DFT results

wz-AlN:Mg,Ta with 25% Mg and 12.5% Ta as percentages of all cation sites, (0001) film at +3% biaxial strain, one quasi-random Al30Mg12Ta6N48 cell, lowest unconstrained path found for polarization reversal in 48 formula units; r²SCAN+rVV10 (remark: not checked against measurements); polarisation switching barrier 47.1 meV per formula unit
scandium-doped wurtzite GaN (8.33% of cation sites), (0001) film at +3% biaxial strain, one quasi-random Ga44Sc4N48 cell, lowest unconstrained path found for polarization reversal in 48 formula units; GGA-PBEsol (remark: not checked against measurements); polarisation switching barrier 89.0 meV per formula unit
lanthanum-doped wurtzite AlN (8.33% of cation sites), (0001) film at +2% biaxial strain, one quasi-random Al44La4N48 cell, uniform polarization reversal through the layered hexagonal structure; r²SCAN (remark: not checked against measurements); polarisation switching barrier 326.9 meV per formula unit; ΔE(reversed − initial), same dopant site occupancy 1.1 meV per formula unit; P<sub>s</sub> = ΔP/2 along the c axis 117.9 μC cm⁻²
polar Pca2₁ phase of Hf<sub>0.5</sub>Zr<sub>0.5</sub>O<sub>2</sub> with 12.5 cat.% In and 12.5 cat.% Nb, stress-free, one quasi-random Hf12Zr12In4Nb4O64 cell, uniform polarization reversal with the polar and spacer layers swapping roles; LDA (remark: not checked against measurements; another path to the same state is lower); polarisation switching barrier 99.9 meV per formula unit
polar orthorhombic (Pca21) Hf0.5Zr0.5O2 with Al on 6.25% of the cation sites, Ge on 3.12% of the cation sites and compensating vacancies on 1.56% of the O sites, stress-free, one quasi-random Zr15Hf14Al2GeO63 cell, uniform polarization reversal through the tetragonal structure; LDA (remark: not checked against measurements; the tetragonal structure is distorted); polarisation switching barrier 54.2 meV per formula unit; ΔE(reversed − initial), same dopant site occupancy 49.3 meV per formula unit; P<sub>s</sub> = ΔP/2 along the c axis 43.0 μC cm⁻²
polar Pca2₁ phase of Hf<sub>0.5</sub>Zr<sub>0.5</sub>O<sub>2</sub> with 6.25 cat.% Ce, (001) film at +2% biaxial strain, one quasi-random Hf15Zr15Ce2O64 cell, uniform polarization reversal with the polar and spacer layers swapping roles; r²SCAN (remark: not checked against measurements); polarisation switching barrier 10.0 meV per formula unit; ΔE(reversed − initial), same dopant site occupancy -0.3 meV per formula unit; P<sub>s</sub> = ΔP/2 along the c axis 40.7 μC cm⁻²
AlN in the wurtzite structure, (0001) film at -2% biaxial strain, uniform polarization reversal through the layered hexagonal structure; r²SCAN (remark: not checked against measurements); polarisation switching barrier 611.4 meV per formula unit
boron-doped wurtzite Al<sub>0.67</sub>Sc<sub>0.33</sub>N (8.33% of cation sites), (0001) film at -1% biaxial strain, one quasi-random Al28Sc16B4N48 cell, uniform polarization reversal through the layered hexagonal structure; r²SCAN (remark: not checked against measurements); polarisation switching barrier 257.5 meV per formula unit; ΔE(reversed − initial), same dopant site occupancy 19.9 meV per formula unit
Ca-doped polar orthorhombic HfO<sub>2</sub> (Pca2₁) with Ca on 3.12% of cation sites and charge-compensating vacancies on 1.56% of O sites, (001) film at -3% biaxial strain, one quasi-random Hf31CaO63 cell, uniform polarization reversal with oxygen crossing the cation planes, through Pbcm; GGA-PBEsol (remark: not checked against measurements); polarisation switching barrier 127.0 meV per formula unit; ΔE(reversed − initial), same dopant site occupancy -0.2 meV per formula unit; P<sub>s</sub> = ΔP/2 along the c axis 65.2 μC cm⁻²
polar orthorhombic (Pca21) ZrO2 with Gd on 6.25% of the cation sites and compensating vacancies on 1.56% of the O sites, (001) film at -2% biaxial strain, one quasi-random Zr30Gd2O63 cell, uniform polarization reversal with oxygen crossing the cation planes, through Pbcm; r²SCAN (remark: not checked against measurements); polarisation switching barrier 149.2 meV per formula unit; ΔE(reversed − initial), same dopant site occupancy 17.5 meV per formula unit; P<sub>s</sub> = ΔP/2 along the c axis 68.4 μC cm⁻²
wurtzite Al0.75Sc0.25N with Ca on 2.08% of the cation sites and Zr on 2.08% of the cation sites, stress-free, one quasi-random Al34Sc12ZrCaN48 cell, uniform polarization reversal through the layered hexagonal structure; GGA-PBEsol (remark: not checked against measurements); polarisation switching barrier 83.3 meV per formula unit; ΔE(reversed − initial), same dopant site occupancy 8.9 meV per formula unit; P<sub>s</sub> = ΔP/2 along the c axis 112.8 μC cm⁻²
wurtzite GaN carrying Zn on the cation sublattice at 4.17% site occupancy and O on the anion sublattice at 4.17% site occupancy, stress-free, one quasi-random Ga46Zn2N46O2 cell, uniform polarization reversal through the layered hexagonal structure; LDA (remark: not checked against measurements); polarisation switching barrier 460.1 meV per formula unit; ΔE(reversed − initial), same dopant site occupancy -0.1 meV per formula unit
polar orthorhombic (Pca21) ZrO2 with Bi on 18.8% of the cation sites and compensating vacancies on 4.69% of the O sites, stress-free, one quasi-random Zr26Bi6O61 cell, lowest unconstrained path found for polarization reversal in 32 formula units; LDA (remark: not checked against measurements; a more distorted form of the stress-free polar phase is lower); polarisation switching barrier 55.6 meV per formula unit
wurtzite ZnO with Mg on 25% of the cation sites, with the dopants filling whole columns along c, stress-free, Zn36Mg12O48 cell, lowest unconstrained path found for polarization reversal in 48 formula units; r²SCAN+rVV10 (remark: not checked against measurements); polarisation switching barrier 61.6 meV per formula unit
scandium-doped wurtzite GaN (25% of cation sites), (0001) film at -2% biaxial strain, one quasi-random Ga36Sc12N48 cell, uniform polarization reversal through the layered hexagonal structure; HSE06 on r²SCAN+rVV10 geometries (remark: not checked against measurements); polarisation switching barrier 507.3 meV per formula unit
polar Pca2₁ phase of ZrO<sub>2</sub> with 6.25 cat.% Ge, (001) film at -2% biaxial strain, one quasi-random Zr30Ge2O64 cell, uniform polarization reversal with oxygen crossing the cation planes, through Pbcm; LDA (remark: not checked against measurements); polarisation switching barrier 115.8 meV per formula unit; ΔE(reversed − initial), same dopant site occupancy 0.5 meV per formula unit; P<sub>s</sub> = ΔP/2 along the c axis 74.1 μC cm⁻²
aluminum-doped wurtzite Ga<sub>0.75</sub>Sc<sub>0.25</sub>N (8.33% of cation sites), stress-free, one quasi-random Ga32Sc12Al4N48 cell, uniform polarization reversal through the layered hexagonal structure; r²SCAN (remark: not checked against measurements); polarisation switching barrier 264.7 meV per formula unit; ΔE(reversed − initial), same dopant site occupancy 0.3 meV per formula unit
yttrium-doped wurtzite Al<sub>0.67</sub>Sc<sub>0.33</sub>N (8.33% of cation sites), (0001) film at +3% biaxial strain, one quasi-random Al28Sc16Y4N48 cell, lowest unconstrained path found for polarization reversal in 48 formula units; r²SCAN+rVV10 (remark: not checked against measurements); polarisation switching barrier 32.3 meV per formula unit
polar orthorhombic (Pca21) Hf0.5Zr0.5O2 with Lu on 12.5% of the cation sites and compensating vacancies on 3.12% of the O sites, stress-free, one quasi-random Hf14Zr14Lu4O62 cell, uniform polarization reversal through the tetragonal structure; HSE06 on r²SCAN+rVV10 geometries (remark: not checked against measurements); polarisation switching barrier 27.6 meV per formula unit
beryllium-doped wurtzite Zn<sub>0.67</sub>Mg<sub>0.33</sub>O (8.33% of cation sites), stress-free, one quasi-random Zn28Mg16Be4O48 cell, lowest unconstrained path found for polarization reversal in 48 formula units; r²SCAN+rVV10 (remark: not checked against measurements); polarisation switching barrier 51.7 meV per formula unit
wurtzite GaN, (0001) film at +1% biaxial strain, uniform polarization reversal through the layered hexagonal structure; HSE06 on r²SCAN+rVV10 geometries (remark: not checked against measurements); polarisation switching barrier 536.4 meV per formula unit
scandium-doped wurtzite AlN (33.3% of cation sites), (0001) film at -3% biaxial strain, one quasi-random Al32Sc16N48 cell, uniform polarization reversal through the layered hexagonal structure; r²SCAN+rVV10 (remark: not checked against measurements); polarisation switching barrier 467.8 meV per formula unit; ΔE(reversed − initial), same dopant site occupancy 1.5 meV per formula unit
polar Pca2₁ phase of ZrO<sub>2</sub> with 3.12 cat.% Ca and 3.12 cat.% Mo, stress-free, one quasi-random Zr30CaMoO64 cell, uniform polarization reversal through the tetragonal structure; GGA-PBEsol (remark: not checked against measurements); polarisation switching barrier 29.2 meV per formula unit; ΔE(reversed − initial), same dopant site occupancy -3.7 meV per formula unit; P<sub>s</sub> = ΔP/2 along the c axis 53.4 μC cm⁻²
polar orthorhombic (Pca21) Hf0.25Zr0.75O2 with Ge on 6.25% of the cation sites, stress-free, one quasi-random Zr23Hf7Ge2O64 cell, uniform polarization reversal with the polar and spacer layers swapping roles; r²SCAN (remark: not checked against measurements; another path to the same state is lower); polarisation switching barrier 34.1 meV per formula unit
polar orthorhombic (Pca21) HfO2 with Mg on 3.12% of the cation sites and compensating vacancies on 1.56% of the O sites, (001) film at +1% biaxial strain, one quasi-random Hf31MgO63 cell, uniform polarization reversal with the polar and spacer layers swapping roles; r²SCAN+rVV10 (remark: not checked against measurements); polarisation switching barrier 41.9 meV per formula unit; ΔE(reversed − initial), same dopant site occupancy 14.0 meV per formula unit; P<sub>s</sub> = ΔP/2 along the c axis 47.8 μC cm⁻²
wurtzite GaN with Li on 2.08% of the cation sites and Zr on 4.17% of the cation sites, stress-free, one quasi-random Ga45Zr2LiN48 cell, lowest unconstrained path found for polarization reversal in 48 formula units; r²SCAN (remark: not checked against measurements); polarisation switching barrier 104.2 meV per formula unit
wz-AlN:Mg,Ta with 16.7% Mg and 8.33% Ta as percentages of all cation sites, (0001) film at -3% biaxial strain, one quasi-random Al36Mg8Ta4N48 cell, uniform polarization reversal through the layered hexagonal structure; r²SCAN (remark: not checked against measurements); polarisation switching barrier 566.1 meV per formula unit; ΔE(reversed − initial), same dopant site occupancy 6.3 meV per formula unit; P<sub>s</sub> = ΔP/2 along the c axis 142.2 μC cm⁻²
lutetium-doped wurtzite GaN (8.33% of cation sites), (0001) film at +3% biaxial strain, one quasi-random Ga44Lu4N48 cell, lowest unconstrained path found for polarization reversal in 48 formula units; HSE06 on r²SCAN+rVV10 geometries (remark: not checked against measurements); polarisation switching barrier 85.9 meV per formula unit
La,Al-codoped polar orthorhombic (Pca2_1) Hf<sub>0.5</sub>Zr<sub>0.5</sub>O<sub>2</sub> with La on 6.25% and Al on 6.25% of the cation sites and compensating vacancies on 3.12% of the O sites, stress-free, one quasi-random Hf14Zr14La2Al2O62 cell, lowest unconstrained path found for polarization reversal in 32 formula units; GGA-PBEsol (remark: not checked against measurements; the polar phase is strongly distorted; the path passes a structure below both polar states); polarisation switching barrier 9.8 meV per formula unit
wurtzite GaN with Zn on 4.17% of the cation sites and Ti on 4.17% of the cation sites, stress-free, one quasi-random Ga44Zn2Ti2N48 cell, uniform polarization reversal through the layered hexagonal structure; HSE06 on r²SCAN+rVV10 geometries (remark: not checked against measurements); polarisation switching barrier 437.9 meV per formula unit
polar orthorhombic (Pca21) HfO2 with In on 18.8% of the cation sites and compensating vacancies on 4.69% of the O sites, stress-free, one quasi-random Hf26In6O61 cell, uniform polarization reversal with the polar and spacer layers swapping roles; r²SCAN (remark: not checked against measurements); polarisation switching barrier 49.0 meV per formula unit; ΔE(reversed − initial), same dopant site occupancy 38.0 meV per formula unit; P<sub>s</sub> = ΔP/2 along the c axis 41.1 μC cm⁻²
polar orthorhombic (Pca21) HfO2 with Ti on 3.12% of the cation sites, stress-free, one quasi-random Hf31TiO64 cell, uniform polarization reversal with the polar and spacer layers swapping roles; GGA-PBEsol (remark: not checked against measurements); polarisation switching barrier 80.4 meV per formula unit; ΔE(reversed − initial), same dopant site occupancy 0.0 meV per formula unit; P<sub>s</sub> = ΔP/2 along the c axis 54.5 μC cm⁻²